Relaxed structures from a DFT study of interstitial Li at the As core of the Lomer edge dislocation in GaAs (F-43m)

They can include metastable forms and reference structures, such as a clean host or a free molecule. Learned potentials proposed many of the starting structures, and made any amorphous part.

The defect in the dipole's cell (As280Ga280Li, charge +1), relaxed in r2SCAN:
561
Lattice="19.9079 -20.1493 -2.0116 19.9108 20.1493 1.9971 0 0 16.0337" pbc="T T T"
Ga 19.956 -17.991 -0.008
As 22.05 -16.562 -0.009
As 18.073 -16.509 -0.008
Ga 24.431 -12.278 -0.009
Ga 20.438 -12.244 -0.008
Ga 16.543 -12.136 -0.006
Ga 12.628 -11.974 -0.005
As 26.51 -10.883 -0.01
As 18.53 -10.752 -0.007
As 22.451 -10.81 -0.009
As 10.613 -10.672 -0.004
As 14.636 -10.676 -0.006
Ga 8.635 -6.676 -0.003
Ga 12.598 -6.673 -0.005
Ga 16.497 -6.563 -0.006
Ga 20.365 -6.475 -0.008
Ga 24.373 -6.469 -0.01
Ga 28.46 -6.381 -0.01
Ga 32.571 -6.383 -0.01
As 10.615 -5.361 -0.004
As 6.729 -5.224 -0.003
As 14.503 -5.224 -0.005
As 18.354 -5.037 -0.008
As 22.316 -5.027 -0.009
As 26.352 -4.976 -0.01
As 34.686 -4.982 -0.007
As 30.517 -4.857 -0.01
Ga 9.403 -1.238 -0.004
Ga 11.836 -1.239 -0.004
Ga 5.564 -0.82 0.001
Ga 15.68 -0.823 -0.007
Ga 1.554 -0.739 0.005
Ga 19.691 -0.743 -0.008
Ga 23.725 -0.698 -0.009
Ga 37.317 -0.691 -0.003
Ga 27.814 -0.62 -0.01
Ga 33.221 -0.62 -0.01
As 19.561 -19.408 1.988
Ga 18.289 -15.086 1.993
Ga 22.262 -15.129 1.989
As 20.328 -13.67 1.996
As 24.35 -13.733 1.994
As 16.473 -13.515 1.998
Ga 18.528 -9.357 1.997
Ga 22.451 -9.364 1.995
Ga 26.495 -9.393 1.994
Ga 30.518 -9.405 1.993
Ga 10.615 -9.33 2
Ga 14.625 -9.33 1.998
As 8.606 -8.016 2.001
As 12.623 -8.015 1.999
As 16.576 -7.932 1.998
As 20.468 -7.898 1.996
As 24.461 -7.929 1.994
As 28.507 -7.877 1.993
Ga 10.617 -4.029 2
Ga 6.85 -3.864 2.001
Ga 14.388 -3.863 1.999
Ga 18.16 -3.625 1.997
Ga 22.127 -3.596 1.995
Ga 26.214 -3.521 1.994
Ga 34.821 -3.52 1.992
Ga 30.51 -3.363 1.993
As 8.793 -2.51 2
As 12.441 -2.513 2
As 5.126 -2.213 2.002
As 16.111 -2.214 1.997
As 20.047 -2.148 1.996
As 24.055 -2.117 1.995
As 36.991 -2.12 1.99
As 28.217 -2.024 1.994
As 32.82 -2.025 1.992
Ga 8.19 1.912 2.002
Ga 13.053 1.908 1.998
Ga 4.062 2.104 2.004
Ga 17.18 2.097 1.996
Ga 21.19 2.145 1.996
Ga 25.127 2.206 1.995
Ga 35.921 2.213 1.99
Ga 28.789 2.683 1.993
Ga 32.256 2.684 1.992
As 10.617 3.107 2
As 6.244 3.469 2.002
As 14.993 3.467 1.998
As 19.097 3.584 1.997
As 23.067 3.636 1.996
As 26.767 3.933 1.994
As 34.278 3.936 1.992
As 30.523 4.279 1.993
Ga 8.597 7.718 2.001
Ga 12.631 7.716 2
Ga 16.709 7.864 1.998
Ga 20.702 7.898 1.997
Ga 24.596 8.007 1.995
Ga 28.51 8.172 1.994
As 10.614 9.241 2
As 14.628 9.263 1.999
As 18.688 9.336 1.998
As 22.609 9.395 1.996
As 26.502 9.47 1.995
Ga 24.648 13.584 1.995
Ga 16.762 13.678 1.999
Ga 20.777 13.672 1.998
As 18.825 15.12 2
As 22.789 15.111 1.997
Ga 19.966 -17.958 3.945
As 22.061 -16.554 3.996
As 18.066 -16.505 4.001
Ga 24.43 -12.279 3.998
Ga 20.438 -12.244 3.999
Ga 16.542 -12.136 4.001
Ga 12.629 -11.976 4.003
As 26.509 -10.883 3.998
As 18.529 -10.752 4.002
As 22.451 -10.81 3.999
As 10.614 -10.672 4.004
As 14.635 -10.676 4.002
Ga 8.635 -6.676 4.005
Ga 12.598 -6.673 4.003
Ga 16.497 -6.563 4.002
Ga 20.365 -6.474 4
Ga 24.373 -6.469 3.998
Ga 28.46 -6.381 3.997
Ga 32.571 -6.383 3.994
As 10.615 -5.361 4.004
As 6.729 -5.224 4.004
As 14.503 -5.223 4.003
As 18.354 -5.037 4.001
As 22.316 -5.027 4
As 26.352 -4.976 3.998
As 34.686 -4.982 3.991
As 30.517 -4.857 3.996
Ga 9.403 -1.238 4.003
Ga 11.836 -1.239 4.004
Ga 5.564 -0.82 4.004
Ga 15.68 -0.823 4.002
Ga 1.554 -0.739 4.002
Ga 19.691 -0.743 4.001
Ga 23.725 -0.698 3.999
Ga 37.317 -0.69 3.983
Ga 27.814 -0.62 3.997
Ga 33.221 -0.62 3.993
As 7.755 0.531 4.005
As 13.483 0.529 4.002
As 3.685 0.695 4.005
As 17.555 0.695 4.001
As 21.585 0.745 4
As 25.62 0.817 4
As 35.423 0.82 3.991
As 29.278 1.344 3.997
As 31.764 1.346 3.996
Ga 10.616 4.633 4.004
Ga 6.404 4.913 4.005
Ga 14.831 4.909 4.002
Ga 18.884 5.007 4.001
Ga 22.85 5.052 4
Ga 26.677 5.307 3.998
Ga 34.368 5.312 3.994
Ga 30.524 5.579 3.997
As 8.581 6.214 4.005
As 12.65 6.212 4.004
As 16.794 6.411 4.002
As 20.812 6.476 4.001
As 24.663 6.631 3.999
As 28.514 6.837 3.998
As 32.532 6.84 3.996
Ga 14.638 10.753 4.003
Ga 18.688 10.78 4.002
Ga 22.613 10.788 3.999
Ga 26.516 10.816 3.999
As 16.676 12.218 4.003
As 20.671 12.249 4.001
As 24.564 12.216 3.999
As 12.625 12.27 4.004
Ga 22.989 16.524 4
Ga 19.015 16.554 4.002
As 21.098 18.001 4
As 19.557 -19.376 5.966
Ga 18.29 -15.084 6.003
Ga 22.261 -15.126 6.001
As 20.327 -13.668 6.004
As 24.349 -13.733 6.002
As 16.472 -13.515 6.006
Ga 18.528 -9.357 6.005
Ga 22.451 -9.364 6.003
Ga 26.495 -9.394 6.002
Ga 30.518 -9.406 6.001
Ga 10.616 -9.331 6.008
Ga 14.625 -9.33 6.007
As 8.607 -8.017 6.009
As 12.623 -8.015 6.007
As 16.576 -7.932 6.006
As 20.468 -7.898 6.004
As 24.461 -7.929 6.002
As 28.506 -7.878 6.001
Ga 10.617 -4.029 6.008
Ga 6.851 -3.866 6.008
Ga 14.388 -3.863 6.007
Ga 18.16 -3.625 6.005
Ga 22.127 -3.596 6.004
Ga 26.213 -3.521 6.002
Ga 34.805 -3.529 5.99
Ga 30.505 -3.366 5.999
As 8.793 -2.51 6.008
As 12.441 -2.513 6.008
As 5.128 -2.213 6.008
As 16.111 -2.214 6.006
As 20.047 -2.148 6.005
As 24.055 -2.117 6.003
As 36.98 -2.14 5.968
As 28.216 -2.024 6.001
As 32.813 -2.026 5.995
Ga 8.191 1.912 6.008
Ga 13.053 1.908 6.006
Ga 4.067 2.101 6.004
Ga 17.18 2.097 6.005
Ga 21.19 2.145 6.004
Ga 25.127 2.206 6.003
Ga 35.915 2.214 5.987
Ga 28.788 2.684 6
Ga 32.255 2.683 5.999
As 10.617 3.107 6.008
As 6.246 3.469 6.009
As 14.993 3.467 6.007
As 19.097 3.584 6.005
As 23.066 3.636 6.004
As 26.766 3.934 6.002
As 34.276 3.938 5.998
As 30.522 4.279 6.001
Ga 8.597 7.718 6.009
Ga 12.63 7.716 6.008
Ga 16.709 7.864 6.006
Ga 20.702 7.898 6.005
Ga 24.596 8.007 6.003
Ga 28.51 8.171 6.002
As 10.614 9.241 6.008
As 14.628 9.263 6.007
As 18.688 9.335 6.006
As 22.609 9.395 6.003
As 26.503 9.47 6.002
Ga 24.648 13.584 6.002
Ga 16.762 13.678 6.006
Ga 20.777 13.671 6.004
As 18.825 15.12 6.003
As 22.789 15.111 6.004
Ga 37.247 -0.707 7.939
Ga 19.965 -17.948 8.01
As 22.063 -16.552 8.008
As 18.062 -16.502 8.009
Ga 24.43 -12.279 8.007
Ga 20.438 -12.243 8.009
Ga 16.543 -12.137 8.011
Ga 12.629 -11.976 8.012
As 26.509 -10.884 8.006
As 18.529 -10.752 8.01
As 22.452 -10.81 8.007
As 10.614 -10.672 8.012
As 14.636 -10.676 8.011
Ga 8.637 -6.677 8.013
Ga 12.598 -6.673 8.011
Ga 16.497 -6.563 8.011
Ga 20.365 -6.475 8.008
Ga 24.372 -6.469 8.007
Ga 28.457 -6.383 8.005
Ga 32.565 -6.387 8.004
As 10.616 -5.361 8.012
As 6.73 -5.225 8.012
As 14.503 -5.223 8.012
As 18.354 -5.037 8.009
As 22.315 -5.027 8.008
As 26.351 -4.976 8.006
As 34.686 -4.985 7.994
As 30.515 -4.858 8.004
Ga 9.404 -1.238 8.011
Ga 11.838 -1.239 8.012
Ga 5.568 -0.822 8.007
Ga 15.68 -0.823 8.01
Ga 1.571 -0.734 7.99
Ga 19.691 -0.743 8.009
Ga 23.724 -0.698 8.007
Ga 27.813 -0.621 8.005
Ga 33.205 -0.624 7.998
As 7.756 0.531 8.014
As 13.484 0.529 8.011
As 3.692 0.701 8.014
As 17.555 0.695 8.009
As 21.584 0.745 8.008
As 25.62 0.817 8.008
As 35.398 0.834 7.998
As 29.274 1.346 8.005
As 31.759 1.347 8.004
Ga 10.615 4.632 8.012
Ga 6.404 4.912 8.013
Ga 14.83 4.908 8.011
Ga 18.884 5.006 8.009
Ga 22.85 5.052 8.008
Ga 26.677 5.307 8.006
Ga 34.369 5.31 8.004
Ga 30.523 5.579 8.005
As 8.581 6.213 8.013
As 12.65 6.211 8.012
As 16.794 6.411 8.01
As 20.812 6.475 8.009
As 24.663 6.631 8.007
As 28.514 6.838 8.006
As 32.533 6.839 8.005
Ga 14.637 10.751 8.011
Ga 18.688 10.779 8.01
Ga 22.613 10.786 8.008
Ga 26.518 10.814 8.006
As 16.675 12.216 8.009
As 20.671 12.248 8.008
As 24.565 12.213 8.004
As 12.625 12.27 8.01
Ga 19.017 16.549 8.005
Ga 22.992 16.526 8.004
As 21.097 18 8.002
Ga 18.29 -15.084 10.016
Ga 22.261 -15.126 10.016
As 20.327 -13.668 10.013
As 24.349 -13.733 10.012
As 16.472 -13.515 10.015
Ga 18.528 -9.357 10.014
Ga 22.451 -9.364 10.012
Ga 26.494 -9.394 10.011
Ga 30.517 -9.407 10.009
Ga 10.616 -9.331 10.017
Ga 14.625 -9.33 10.015
As 8.606 -8.017 10.018
As 12.623 -8.015 10.016
As 16.576 -7.932 10.015
As 20.468 -7.898 10.013
As 24.46 -7.929 10.011
As 28.506 -7.878 10.01
Ga 10.62 -4.03 10.017
Ga 6.861 -3.869 10.017
Ga 14.389 -3.863 10.016
Ga 18.16 -3.625 10.013
Ga 22.127 -3.596 10.012
Ga 34.762 -3.557 10.009
Ga 26.212 -3.522 10.01
Ga 30.496 -3.37 10.009
As 8.798 -2.509 10.017
As 12.443 -2.512 10.017
As 5.142 -2.209 10.019
As 16.112 -2.214 10.014
As 20.048 -2.148 10.013
As 24.055 -2.117 10.012
As 36.979 -2.124 10.008
As 28.214 -2.023 10.01
As 32.806 -2.019 10.008
Li 39.146 -0.653 10.006
Ga 8.191 1.911 10.019
Ga 13.053 1.907 10.015
Ga 4.067 2.103 10.02
Ga 17.18 2.097 10.013
Ga 21.19 2.145 10.013
Ga 25.127 2.206 10.012
Ga 35.917 2.209 10.008
Ga 28.787 2.685 10.01
Ga 32.253 2.682 10.009
As 10.616 3.107 10.017
As 6.245 3.469 10.018
As 14.993 3.467 10.015
As 19.096 3.584 10.014
As 23.066 3.636 10.013
As 26.765 3.935 10.011
As 34.276 3.934 10.008
As 30.522 4.279 10.01
Ga 8.597 7.718 10.017
Ga 12.63 7.715 10.016
Ga 16.709 7.862 10.015
Ga 20.702 7.897 10.013
Ga 24.597 8.007 10.011
Ga 28.51 8.171 10.011
As 10.613 9.241 10.016
As 14.627 9.262 10.015
As 18.687 9.334 10.014
As 22.609 9.394 10.012
As 26.502 9.47 10.011
Ga 24.653 13.577 10.008
Ga 16.759 13.668 10.015
Ga 20.777 13.664 10.014
As 18.822 15.113 10.004
As 22.792 15.105 10.003
As 19.558 -19.375 10.053
As 22.061 -16.554 12.02
As 18.066 -16.505 12.018
Ga 24.43 -12.279 12.017
Ga 20.438 -12.244 12.019
Ga 16.542 -12.137 12.02
Ga 12.629 -11.976 12.02
As 26.509 -10.883 12.015
As 18.529 -10.752 12.019
As 22.451 -10.81 12.016
As 10.614 -10.672 12.021
As 14.635 -10.676 12.019
Ga 8.637 -6.676 12.022
Ga 12.598 -6.673 12.02
Ga 16.497 -6.563 12.019
Ga 20.365 -6.475 12.017
Ga 24.372 -6.469 12.015
Ga 28.457 -6.383 12.014
Ga 32.565 -6.388 12.014
As 10.616 -5.361 12.021
As 6.73 -5.225 12.023
As 14.503 -5.223 12.02
As 18.354 -5.037 12.018
As 22.315 -5.027 12.016
As 26.351 -4.976 12.015
As 34.686 -4.986 12.023
As 30.515 -4.858 12.015
Ga 9.404 -1.238 12.022
Ga 11.838 -1.239 12.022
Ga 5.568 -0.822 12.031
Ga 15.68 -0.823 12.019
Ga 19.691 -0.743 12.018
Ga 23.724 -0.698 12.016
Ga 27.813 -0.62 12.016
Ga 33.205 -0.624 12.019
As 7.756 0.531 12.024
As 13.484 0.529 12.02
As 3.693 0.701 12.027
As 17.555 0.695 12.018
As 21.584 0.745 12.017
As 25.62 0.817 12.017
As 35.398 0.833 12.016
As 29.273 1.346 12.015
As 31.759 1.347 12.014
Ga 10.615 4.632 12.021
Ga 6.404 4.912 12.024
Ga 14.83 4.908 12.019
Ga 18.883 5.006 12.018
Ga 22.85 5.052 12.017
Ga 26.677 5.307 12.015
Ga 34.369 5.309 12.013
Ga 30.524 5.579 12.014
As 8.581 6.213 12.022
As 12.65 6.211 12.02
As 16.794 6.411 12.019
As 20.812 6.475 12.018
As 24.663 6.631 12.016
As 28.514 6.838 12.015
As 32.533 6.839 12.013
Ga 14.635 10.749 12.02
Ga 18.687 10.776 12.019
Ga 22.615 10.785 12.016
Ga 26.517 10.815 12.016
As 16.675 12.214 12.019
As 20.671 12.245 12.017
As 24.564 12.215 12.015
As 12.624 12.269 12.02
Ga 19.01 16.51 12.019
Ga 23.056 16.477 12.018
As 21.159 17.964 12.018
Ga 19.966 -17.957 12.075
Ga 1.572 -0.734 12.051
Ga 37.25 -0.706 12.075
As 19.561 -19.408 14.031
Ga 18.289 -15.086 14.025
Ga 22.262 -15.129 14.028
As 20.328 -13.67 14.022
As 24.35 -13.733 14.021
As 16.472 -13.515 14.024
Ga 18.528 -9.357 14.023
Ga 22.451 -9.364 14.02
Ga 26.495 -9.394 14.019
Ga 30.518 -9.406 14.018
Ga 10.616 -9.33 14.025
Ga 14.625 -9.33 14.023
As 8.606 -8.017 14.026
As 12.623 -8.015 14.024
As 16.576 -7.932 14.023
As 20.468 -7.898 14.021
As 24.461 -7.929 14.02
As 28.507 -7.877 14.019
Ga 10.617 -4.029 14.025
Ga 6.851 -3.866 14.027
Ga 14.388 -3.863 14.024
Ga 18.16 -3.625 14.022
Ga 22.127 -3.596 14.02
Ga 26.213 -3.521 14.019
Ga 34.805 -3.528 14.026
Ga 30.505 -3.366 14.02
As 8.793 -2.51 14.025
As 12.441 -2.513 14.026
As 5.128 -2.213 14.031
As 16.111 -2.214 14.023
As 20.047 -2.148 14.022
As 24.055 -2.117 14.02
As 36.98 -2.139 14.044
As 28.216 -2.024 14.019
As 32.813 -2.026 14.022
Ga 8.191 1.911 14.029
Ga 13.053 1.908 14.024
Ga 4.067 2.101 14.037
Ga 17.18 2.097 14.022
Ga 21.19 2.145 14.021
Ga 25.127 2.206 14.021
Ga 35.915 2.214 14.026
Ga 28.788 2.684 14.02
Ga 32.254 2.683 14.019
As 10.617 3.107 14.026
As 6.245 3.469 14.028
As 14.993 3.467 14.024
As 19.097 3.584 14.022
As 23.066 3.636 14.021
As 26.766 3.934 14.02
As 34.276 3.938 14.019
As 30.522 4.279 14.018
Ga 8.597 7.718 14.026
Ga 12.63 7.715 14.025
Ga 16.709 7.862 14.023
Ga 20.702 7.897 14.022
Ga 24.596 8.007 14.02
Ga 28.51 8.171 14.019
As 10.613 9.241 14.026
As 14.628 9.262 14.024
As 18.687 9.334 14.024
As 22.609 9.394 14.021
As 26.502 9.47 14.02
Ga 24.653 13.577 14.023
Ga 16.759 13.668 14.024
Ga 20.777 13.664 14.021
As 18.822 15.113 14.033
As 22.792 15.105 14.031
As 7.755 0.531 16.032
As 13.483 0.529 16.028
As 3.685 0.695 16.036
As 17.555 0.695 16.026
As 21.585 0.745 16.025
As 25.62 0.817 16.025
As 35.423 0.82 16.023
As 29.277 1.344 16.023
As 31.764 1.346 16.022
Ga 10.616 4.632 16.03
Ga 6.404 4.912 16.033
Ga 14.831 4.908 16.028
Ga 18.884 5.007 16.026
Ga 22.85 5.052 16.025
Ga 26.678 5.307 16.024
Ga 34.368 5.312 16.023
Ga 30.523 5.58 16.023
As 8.581 6.214 16.03
As 12.65 6.212 16.029
As 16.794 6.411 16.028
As 20.812 6.475 16.026
As 24.663 6.631 16.024
As 28.514 6.838 16.023
As 32.532 6.84 16.022
Ga 14.637 10.751 16.029
Ga 18.688 10.779 16.027
Ga 22.613 10.786 16.025
Ga 26.518 10.814 16.025
As 16.676 12.216 16.03
As 20.671 12.248 16.027
As 24.565 12.213 16.027
As 12.625 12.27 16.031
Ga 19.017 16.55 16.032
Ga 22.992 16.526 16.031
As 21.097 18 16.033
